Computed values

r²SCAN gives a neutral Pt-on-Si antisite (next to 3 Ir, 1 Pt and 5 Zr) in Zr2IrPtSi2 [Pmn21] (24-atom cell, from the pure elements) an E_form of 1.58 eV.

HISS predicts that the (100) surface of tetragonal SrCo2Ga2 [I4/mmm] (d_slab = 4.1 Å) (remark: doubtful: it includes the strain energy of another functional's geometry) has a surface energy of 0.25 J/m².

HSE gives monoclinic Ca2Bi2TeSe3Br2 [Cm] (remark: doubtful: it includes the strain energy of another functional's geometry) a CaBiSe2Br–CaBiTe2Br mixing energy (C2/m endmembers as reference) of -1.157 meV per atom.

r²SCAN predicts that monoclinic Nb9Ni2Pt16 [C2/m] (dopants far apart) has a minimum Ni–Ni separation of 4.837 Å.

M08-HX predicts that a neutral missing Se atom (v_Se) (site 4 of 6) in triclinic BiSb5Se6Te3 [P1] (periodic cell with 30 atoms) (remark: doubtful) has a calculated widest DOS gap near the Fermi level EF of 1.966 eV and a calculated energy gap between occupied and unoccupied states of 1.966 eV.

r²SCAN predicts that a C substitutional on N (C_N) (next to 1 Hf and 5 Zr) in monoclinic HfZr3N4 [C2/m] (C doping level: 6.25%) has a length of lattice vector a of 10.73 Å, a lattice parameter b of 3.233 Å, a lattice constant c of 5.615 Å, a ⟨d⟩ from the doped site to its 6 NNs of 2.268 Å and a relative variation of the volume per atom of 0.567 %.

r²SCAN gives an As substitutional on Ga (As_Ga) in pyroxene-type BiGaO3 (As doping level: 12.5%) a length of lattice vector a of 5.425 Å, a lattice parameter b of 5.304 Å, a lattice constant c of 9.701 Å, a ⟨d⟩ from the doped site to its 4 NNs of 1.944 Å and a relative variation of the volume per atom of -0.197 %.

r2SCAN+rVV10 gives a two-dimensional (2D) nanosheet of triclinic molybdenum nitride trichloride [P-1] (number of layers: 1) an electron affinity (EA) of 6.04 eV.

LDA predicts that a neutral O interstitial in HfIrRh2 [P4/mmm] (32-atom cell) has an electronic DOS in a window of about ±0.4 eV centered on the Fermi energy of 0.747 states/eV per atom.

r²SCAN predicts that the (101) surface of tetragonal IrNi5Zn4 [P4/mmm] (d_slab = 10.4 Å) has an electron work function of 4.34 eV.

r²SCAN gives hexagonal Si3C [P-6m2] an electronic DOS in a window of about ±0.4 eV centered on the Fermi energy of 0.130 states/eV per atom.

GGA-PBEsol predicts that a (110) film of TiRuRhZn (about 9 Å thick, with Co for the outermost Rh) has a mean nearest-neighbor separation of 2.483 Å, a thickness t measured between outermost atomic centres of 6.580 Å and a minimum distance d_min from a substitution site to any atom in the rest of the slab of 2.374 Å.

HSE predicts that a slab cut parallel to the (110) plane of LaY3In2 (~9 Å slab cut parallel to {10-10} of the hexagonal parent structure, with Pb occupying the outermost In sites) has an electron work function of 3.45 eV.

DD-RSH-CAM gives a neutral missing Zn atom (v_Zn) (site 2 of 3) in rhombohedral Zn3Al2O6 [R3m] (periodic cell with 44 atoms) (remark: doubtful) a calculated widest DOS gap near the Fermi level EF of 2.414 eV.

r²SCAN predicts that the (100) surface of tetragonal Mg5Zn4 [I4/mmm] (d_slab = 4.4 Å) (remark: doubtful) has an electron work function of 3.74 eV.

r²SCAN gives BaHfAs2O8 [P-3] a length of lattice vector a of 5.278 Å and a lattice constant c of 7.686 Å.